[r2SCAN+rVV10] GaMnPSr (No. 129): first-neighbor distance r(Mn–P) = 2.42 angstrom, NN Ga–Ga separation = 2.76 angstrom, first-neighbor distance r(Sr–P) = 3.16 angstrom
[r2SCAN] CNi2RuSc (No. 123): ⟨q_Bader⟩(Sc) = 1.60 e, ⟨q_Bader⟩(Ni) = -0.08 e, ⟨q_Bader⟩(Ru) = -0.36 e, ⟨q_Bader⟩(C) = -1.10 e
[r2SCAN] AuIr4Ta5 (No. 123): unscreened Drude plasma frequency ħω_p = 6.39 eV, lowest principal unscreened plasma frequency = 5.18 eV, lowest plasmon energy = 14.74 eV, absorptance averaged over the solar spectrum in the opaque limit = 39 %, visible light transmittance of a 10 nm film = 22 %, spectral width of the indefinite-permittivity range = 0.00 eV
[r2SCAN] MgPd4Sc3 (No. 166): single-crystal elastic constant C11 = 172 GPa, single-crystal elastic constant C12 = 89.4 GPa, single-crystal elastic constant C13 = 83.7 GPa, single-crystal elastic constant C33 = 177 GPa, single-crystal elastic constant C44 = 31.3 GPa, single-crystal elastic constant C14 = -6.6 GPa
[HSE06] AgF8LiTl2 (No. 2): calculated minimum vertical gap between the valence and conduction bands = 1.38 eV, calculated E_gap with SO coupling = 1.21 eV, calculated direct band gap with SOC = 1.32 eV
[r2SCAN] Ca2Ni4GaAs3 (P-4m2): intensity reflection coefficient at 450 nm = 35 %, intensity reflection coefficient at 550 nm = 51 %, intensity reflection coefficient at 633 nm = 52 %, intensity reflection coefficient at 650 nm = 53 %
[r2SCAN] Cu3La4Pt (No. 25): copper 3d occupation number per atom = 9.7, Cu 3d-band center vs. EF (occupied states) = -3.19 eV
[r2SCAN] Cu2Te2Tl (No. 139) (remark: metallic, and in good metals electrons carry most of the heat): K/G = 2.59, P-wave velocity VP = 2.64 km/s, transverse speed of sound = 1.33 km/s, average acoustic velocity = 1.49 km/s, TD = 152 K, minimum phonon thermal conductivity = 0.34 W/(m·K)
[r2SCAN] In3IrSr (No. 62): principal component of the electric field gradient at the strontium site = 4.66 ×10²¹ V/m², Sr quadrupolar asymmetry parameter ηQ = 0.67, Sr quadrupolar coupling constant CQ (absolute value) = 34.4 MHz, highest-frequency Sr NQR line = 5.51 MHz
[r2SCAN+U+rVV10] C6H18Mn2O16 (P-1): manganese 3d occupation number per atom = 5.2, band center ε_3d − E_VBM of occupied Mn states = -1.91 eV, hydrogen 1s occupation number per atom = 0.4, band center ε_1s − E_VBM of occupied H states = -7.73 eV, carbon 2p occupation number per atom = 2.0, band center ε_2p − E_VBM of occupied C states = -6.37 eV
[r2SCAN+rVV10] GaLaSe3 (No. 12): first-neighbor distance r(Ga–Se) = 2.37 angstrom, first-neighbor distance r(La–Se) = 3.07 angstrom
[r2SCAN] As4Cu3MgSr2 (No. 115): ⟨q_Bader⟩(Sr) = 1.42 e, ⟨q_Bader⟩(Mg) = 1.60 e, ⟨q_Bader⟩(Cu) = 0.02 e, ⟨q_Bader⟩(As) = -1.13 e